ordered Ga0.5Al0.5N(11-20) surface (P3m1), d_slab = 9.5 Å / PBE / surface energy γ: 1.92 J/m2
NbGe2 (P6222), (0001) surface, 9.1 Å film / PBE+rVV10L (remark: doubtful: it includes the strain energy of another functional's geometry) / surface energy γ: 2.00 J/m2
PdCoFe(110) surface (I4mm), d_slab = 9.7 Å / PBEsol / surface energy γ: 2.24 J/m2
ordered Mg0.5Cd0.5S(11-20) surface (R-3m), d_slab = 3.8 Å / r²SCAN / surface energy γ: 0.62 J/m2
high-temperature tetragonal NbPO5(100) surface, d_slab = 12.9 Å / PBEsol / surface energy γ: 1.23 J/m2
ordered CdS0.2Se0.8(100) surface (Imm2), d_slab = 8.7 Å / PET-OMat-S (machine-learned potential) / surface energy γ: 0.27 J/m2
Ca2N(11-20) surface (R-3m), d_slab = 8.9 Å / LDA (remark: doubtful: it includes the strain energy of another functional's geometry) / surface energy γ: 0.94 J/m2
TiClF(11-20) surface (P6_3/mmc), d_slab = 6.1 Å / PBEsol (remark: doubtful: it includes the strain energy of another functional's geometry) / surface energy γ: -0.36 J/m2
InScO3(100) surface (C2/m), d_slab = 11.5 Å / CHGNet 0.3.0+D3(BJ) (machine-learned potential) / surface energy γ: 1.02 J/m2
PtSc2Li(110) surface (Fm-3m), d_slab = 9.2 Å / PBEsol / surface energy γ: 1.38 J/m2
GeSi2C2Sn(11-20) surface (P3m1), d_slab = 7.1 Å / PBE / surface energy γ: 0.85 J/m2
LiSbS2(001) surface (C2/c), d_slab = 10.9 Å / PBE (remark: doubtful: it includes the strain energy of another functional's geometry) / surface energy γ: 0.21 J/m2